First-principles data

Task: estimate the PBEsol result for Zr5Ti4Ir4(110) surface [I4/m, No. 87] (22.4 Å film).
Answer: surface energy per unit area 2.22 J/m2

Task: estimate the PBEsol result for the (001) surface of V4CuTe8 [F-43m] (5.4 Å film).
Answer: surface energy per unit area 0.41 J/m2

Task: estimate the PBEsol result for SrMg9Ag2 [P6/mmm].
Answer: D(E) averaged from about 0.4 eV below to about 0.4 eV above EF 0.418 states/eV per atom

Task: estimate the MS1 result for a neutral O interstitial in Sc6MnAs2 [P-62m] (27-atom cell, from the pure elements) (remark: doubtful: it includes the strain energy of another functional's geometry).
Answer: formation energy -5.15 eV

Q: What does r²SCAN+SOC give for post-perovskite CaRuO3?
A: The D(E) averaged from about 0.4 eV below to about 0.4 eV above EF is 0.632 states/eV per atom.

Task: estimate the MACE-MPA-0 (machine-learned potential) result for Li2SnPb3Cl10 [P1, No. 1] (remark: doubtful: it relaxed to a cell whose proportions differ from the given one's by over 8%).
Answer: incompressibility 16 GPa

Task: estimate the HSE12s result for a (001) thin film of Zn3In (about 8 Å thick, with Al for the outermost In).
Answer: work function 4.09 eV

Task: estimate the rev-vdW-DF2 result for an ultrathin sheet of Sb2STe2 [P2/m, No. 10] (1 layer).
Answer: ionization potential (IP) 5.38 eV

Task: estimate the PBEsol result for Fr2MgSeS [Ima2, No. 46].
Answer: volume 35.7 Å3/atom

Task: estimate the PBEsol result for the (010) surface of Sc5Se4S [Immm] (8.0 Å film).
Answer: D(E) averaged from about 0.2 eV below to about 0.2 eV above EF 0.580 states/eV per atom

Q: What does LDA give for the (110) face of Z phase (NbCrN) (10.6 Å film) (remark: doubtful: it includes the strain energy of another functional's geometry)?
A: The surface energy per unit area is 2.44 J/m2.

Q: What does r²SCAN+SOC give for substitutional Y on the Zr site in LiZrPdAl [F-43m, No. 216] (1 in 8)?
A: The calculated width of the largest electronic gap close to EF is 0.825 eV and the calculated electronic gap between occupied and empty levels is 0.000 eV.

Task: estimate the PBEsol+DMFT result for B2 CoAl [Pm-3m].
Answer: largest persistent d-electron local moment in the paramagnet 0.152 μB and maximum short-time (τ = 0) d-shell moment 1.315 μB

Q: What does r2SCAN give for CoPt2 [I4/mmm, No. 139]?
A: The magnetization M is 0.91 μB per atom.

Q: What does MS-PBEl give for K2HgTe2(001) surface [C2/m, No. 12] (8.4 Å film)?
A: The calculated E_gap is 2.25 eV.

Task: estimate the LDA result for a (110) thin film of YScAuAg (about 10 Å thick).
Answer: work function 3.62 eV

Task: estimate the evGW0@r²SCAN result for an ultrathin sheet of TeSe2 [C2/m, No. 12] (2 layers).
Answer: calculated minimum direct band gap 2.385 eV

Task: estimate the r2SCAN result for BaIr2Sn2(100) surface [I4/mmm, No. 139] (4.4 Å film).
Answer: work function 3.76 eV

Q: What does HISS give for CdCo2F6 [P-31m]?
A: The magnetization M is 0.67 μB per atom.

Task: estimate the r2SCAN result for Sr2ZnPBi [Cmc21].
Answer: unit-cell parameter a 4.437 Å, unit-cell edge length b 16.46 Å, c 7.997 Å, volumetric mass density 5.464 g/cm^3, mean nearest-neighbour distance 2.805 Å and minimum nearest-neighbour distance 2.530 Å

Task: estimate the r2SCAN result for a neutral Au vacancy (site 1 of 3) in Sr2Au4InSi3 [P-4m2] (30-atom cell, from the pure elements).
Answer: formation energy 1.18 eV

Task: estimate the HSE06 result for a neutral vacant Al site in InGaAl2P4 [Amm2, No. 38] (32-atom cell).
Answer: calculated width of the largest electronic gap close to EF 0.621 eV, calculated electronic gap between occupied and empty levels 0.621 eV, net spin magnetic moment per cell 1 μB and maximum site-projected spin moment 0.203 μB

Q: What does HSE06 give for Ta4Mn(100) surface [I4/m, No. 87] (10.8 Å film)?
A: The D(E) averaged from about 0.2 eV below to about 0.2 eV above EF is 0.602 states/eV per atom.

Task: estimate the HSE06 result for substitutional Sr on the La site (17-fold site) in La3Ru2Zn9 [C2/m, No. 12] (1 in 6).
Answer: D(E) averaged from about 0.4 eV below to about 0.4 eV above EF 0.513 states/eV per atom

Task: estimate the r²SCAN+rVV10 result for the (010) surface of NbCoB2 [Pnma] (7.9 Å film).
Answer: D(E) averaged from about 0.2 eV below to about 0.2 eV above EF 0.529 states/eV per atom

Task: estimate the PBEsol result for Rb3AuSn4(001) surface [Pmmn, No. 59] (13.1 Å film).
Answer: ionization potential (IP) 3.06 eV

Q: What does HISS give for PbCd2ZnSe4 [Cm, No. 8]?
A: The calculated width of the largest electronic gap close to EF is 1.204 eV and the calculated electronic gap between occupied and empty levels is 1.204 eV.

Task: estimate the r2SCAN result for a neutral vacant Ga site (site 5 of 5) in In3Ga5As8 [Pm, No. 6] (32-atom cell, from the pure elements) (remark: doubtful).
Answer: formation energy 3.49 eV

Task: estimate the r2SCAN result for a neutral vacant Nb site (site 3 of 3) in Nb5Ru [P4/mmm, No. 123] (24-atom cell, Nb-rich).
Answer: formation energy 3.21 eV

Task: estimate the r2SCAN result for Sr3Pd2Cd2 [Immm].
Answer: unit-cell parameter a 4.477 Å, unit-cell edge length b 4.465 Å, c 20.41 Å, volumetric mass density 5.702 g/cm^3, mean nearest-neighbour distance 2.997 Å and average bond length from Sr to its 7 closest atoms 3.351 Å

Task: estimate the r²SCAN+D3(BJ) result for InAl3P2As2(010) surface [Cm, No. 8] (6.0 Å film).
Answer: ionization potential (IP) 5.63 eV

Task: estimate the rVV10 result for substitutional Al on the Sn site (site 2 of 2) in Ti2Sn3Se10 [P-1, No. 2] (1 in 6).
Answer: substitutional energy -0.79 eV